Simulation summary

According to DFT (LDA), Na4BrCl3 (Pm-3m) has a V/N of 21.4 Å³/atom.

At the PET-OMAD-S (machine-learned potential) level, Ga2Al3P3As2 (Imm2) (remark: without LO-TO splitting) shows a maximum zone-center phonon frequency (no LO-TO splitting) of 423 cm^-1.

According to SevenNet-l3i5 (machine-learned potential), CuGeAsSe (R3m, #160) (remark: without LO-TO splitting) has a maximum zone-center phonon frequency (no LO-TO splitting) of 236 cm^-1.

According to DFT (r2SCAN), Zn3SSe2 (Immm, #71) has a formation enthalpy of -0.57 eV atom⁻¹.

At the DFT (LDA) level, the zirconium niobium antimonide ZrNbSb (I4/mmm, #139) ((100) in-plane biaxial strain of +2%) shows a mean density of states in a window of roughly ±0.2 eV centred on EF of 0.621 states/eV per atom.

According to DFT-PBEsol, the Nb-Pd-Zn compound NbPd6Zn (P4/mmm, #123) has a formation enthalpy of -0.46 eV atom⁻¹.

At the vdW-DF3-opt2 level, the Ir-Ag compound IrAg3 (Cmmm, #65) (lattice parameters set to IrRh3 values) shows a calculated E_gap of 0.00 eV.

At the HISS level, Ag2CdSnSeS3 (Pm) (remark: doubtful: this method may have relaxed the cell to another structure than the given one) shows a V/N of 26.2 Å³/atom.

At the rVV10 level, ScAlSb2S6 (R3m, #160) shows a wavenumber of the lowest-lying optical phonon at the Brillouin zone centre (negative if imaginary) of 20.10 cm^-1.

At the WC level, WV2B6 (P6/mmm) shows a mean density of states in a window of roughly ±0.2 eV centred on EF of 0.445 states/eV per atom.

According to DFT-PBEsol, the zirconium silicide ZrSi2 (Cmcm, #63) (pressurized to 12 GPa) (remark: without LO-TO splitting) has a maximum zone-center phonon frequency (no LO-TO splitting) of 485 cm^-1.

According to B3LYP, SnHf2SiO8 (C2/m, #12) has a calculated E_gap of 3.90 eV.

According to WC, the Ta-Zn compound TaZn5 (P-62m, #189) (lattice parameters set to TaAu5 values) has a mean density of states in a window of roughly ±0.2 eV centred on EF of 0.807 states/eV per atom.

At the DFT-PBEsol level, RbNS3 (R3m, #160) (remark: without LO-TO splitting) shows a maximum zone-center phonon frequency (no LO-TO splitting) of 806 cm^-1.

According to TASK, AlGaSTe2 (Cc, #9) has an electron effective mass of 0.42 m_e.

At the DFT (r2SCAN) level, BaSr2ZrAl2O9 (P-3m1, #164) shows a formation enthalpy of -3.05 eV atom⁻¹.

According to r2SCAN+rVV10, the Mg-Sc-Pt compound MgScPt (I4mm, #107) has a ρλ figure of merit for basal-plane transport of 15.94 10⁻¹⁶ Ω m² and a (ρλ)_c of 44.43 10⁻¹⁶ Ω m².

According to hybrid DFT (HSE06), BaPbCdO2Br2 (Cm, #8) has a calculated minimum direct band gap of 3.825 eV.

According to DFT-PBEsol, the magnesium nitride Mg3N2 (R-3c, #167) (pressurized to 8 GPa) has a wavenumber of the lowest-lying optical phonon at the Brillouin zone centre (negative if imaginary) of 229.3 cm^-1, a direction-averaged lattice contribution to the thermal conductivity at 300 K of 19.21 W/(m·K), a κph(300 K) perpendicular to the c axis of 18.71 W/(m·K), a κL,c(300 K) of 20.21 W/(m·K) and an average κL at 300 K (isotopically pure) of 20.08 W/(m·K).

At the DFT (r2SCAN) level, the strontium magnesium zirconium nitride SrMg2Zr3N6 (C2/m, #12) shows a Sr–neighbour distance averaged over the 6 closest atoms of 2.492 Å and a Mg–neighbour distance averaged over the 6 closest atoms of 2.397 Å.

At the DFT-PBEsol level, the barium nickel silicide BaNiSi2 (R3m, #160) shows an elastic stiffness constant C13 of 45.00 GPa, an elastic stiffness constant C33 of 110.9 GPa, an elastic stiffness constant C44 of 36.47 GPa, a Drude plasma energy ħω_p averaged over directions of 3.539 eV, a free-carrier plasma energy in the ab plane of 3.978 eV and an unscreened plasma frequency along c of 2.434 eV.

According to HSE06+D3, the hafnium sulfide HfS3 (P21/m, #11) (uniaxially strained by +1.5% along [010]) has a maximum distance from Hf to its first-shell neighbors of 2.692 Å and an average transverse strain of -0.319 %.

At the DFT-PBEsol level, ordered Ba1.5Ca2.5Cd (P1, #1) shows a B0 of 16 GPa.

According to DFT (r2SCAN), Ba2NiPdO6 (P-3m1) (remark: doubtful) has a hole effective mass (harmonic mean over directions) of 2.209 m_e.